Computed values

Q: What does RPBE//rev-vdW-DF2 give for OBO* → BO* + O* on Rh(111)?
A: The forward activation barrier from the adsorbed reactant is 1.49 eV.

Task: estimate the RPBE//rev-vdW-DF2 result for dissociation of adsorbed AlH(CH₃) into Al(CH₃)* and H* on Al-terminated Al₃Ti(110).
Answer: forward activation barrier from the adsorbed reactant 0.38 eV

Task: estimate the r²SCAN+rVV10//rev-vdW-DF2 result for the PF(a) → F(a) + P(a) step on a hexagonal MoSi₂(101̄1) slab terminated by Si (remark: the same calculation in rev-vdW-DF2 missed its lab check).
Answer: forward activation barrier from the adsorbed reactant 0.52 eV

Q: What does rev-vdW-DF2 give for Ru(C₂H₅)(CO)(ads) → Ru(C₂H₅)(ads) + CO(ads) on Ru(0001) (remark: this method missed its lab check)?
A: The forward activation barrier from the adsorbed reactant is 0.29 eV.

Q: What does rev-vdW-DF2 give for the surface reaction CF(a) → C(a) + F(a) on the W(110) facet (remark: this method missed its lab check)?
A: The forward activation barrier from the adsorbed reactant is 0.70 eV.

Task: estimate the RPBE//rev-vdW-DF2 result for dissociation of adsorbed Si₂H₆ into 2 adsorbed SiH₃ on Mo(110) at an O precoverage of 10.7 nm⁻² (periodic surface cell of 1.12 square nanometres) (remark: the layer rearranges into a higher form than its reference, and a lower one may exist; an adsorbate has partly split; an adsorbed state may be short-lived; it may split as it lands; the layer has a lower arrangement that the search missed; the reactant is unbound in this method, so this means little).
Answer: forward activation barrier from the adsorbed reactant 0.63 eV

Q: What does r²SCAN+rVV10//rev-vdW-DF2 give for CHNH₂(ads) → CNH₂(ads) + H(ads) on Al-terminated θ-phase CuAl₂(001) (remark: the same calculation in rev-vdW-DF2 missed its lab check)?
A: The forward activation barrier from the adsorbed reactant is 1.90 eV.

Q: What does r²SCAN+rVV10//rev-vdW-DF2 give for the reaction HCl* → Cl* + H* on Ir(111) (remark: the same calculation in rev-vdW-DF2 missed its lab check)?
A: The forward activation barrier from the adsorbed reactant is 0.02 eV and the saddle-point energy with respect to the gaseous reactant is -0.37 eV.

Task: estimate the optB88-vdW//rev-vdW-DF2 result for *SiI₃N(CH₃)₂ → *SiI₂N(CH₃)₂ + *I on C54-TiSi₂(111) (Si-terminated) (remark: the same calculation in rev-vdW-DF2 missed its lab check).
Answer: forward activation barrier from the adsorbed reactant 0.29 eV and saddle-point energy with respect to the gaseous reactant -0.72 eV

Q: What does rev-vdW-DF2 give for dissociation of adsorbed H₂O into OH* and H* on Si-terminated NbSi₂(101̄2) (remark: this method missed its lab check; a lower path, on which other bonds change too, may exist)?
A: The forward activation barrier from the adsorbed reactant is 0.60 eV and the saddle-point energy with respect to the gaseous reactant is 0.13 eV.

Q: What does rev-vdW-DF2 give for Ta(HBr)NBr* dissociation into TaNBr* + HBr* on the nitrogen-terminated (101̄1) surface of ε-TaN (remark: this method missed its lab check)?
A: The forward activation barrier from the adsorbed reactant is 0.24 eV.

Task: estimate the RPBE//rev-vdW-DF2 result for the reaction CH3N(CH)CH2CN(CH)CH3* → CH3N(CH)CCH2* + CH3NCH* on Al/Co-terminated CoAl(110).
Answer: forward activation barrier from the adsorbed reactant 0.47 eV

Task: estimate the RPBE//rev-vdW-DF2 result for the decomposition of Pt(CO)* to Pt* + CO* over silicon-terminated PtSi(011) (indexed with b < a < c).
Answer: forward activation barrier from the adsorbed reactant 1.84 eV

Q: What does optB88-vdW//rev-vdW-DF2 give for the reaction BN(C(CH3)(NCH(CH3)2))(CH(CH3)2)* → iPr-amd* + B* on Co(0001) (iPr-amd: N,N'-diisopropylacetamidinate) (remark: the same calculation in rev-vdW-DF2 missed its lab check)?
A: The forward activation barrier from the adsorbed reactant is 1.74 eV.

Task: estimate the rev-vdW-DF2 result for SiH₃I(a) → SiH₃(a) + I(a) on NiSi(111)-Ni/Si (remark: this method missed its lab check; the saddle is mainly another motion than the bond's breaking).
Answer: forward activation barrier from the adsorbed reactant 0.20 eV and saddle-point energy with respect to the gaseous reactant -0.34 eV

Task: estimate the optB88-vdW//rev-vdW-DF2 result for hydrogen transfer from adsorbed CH₂NH₂ to the Si-terminated HfSi(210) surface (b < c < a setting) to form adsorbed CH₂NH (remark: the same calculation in rev-vdW-DF2 missed its lab check).
Answer: forward activation barrier from the adsorbed reactant 1.06 eV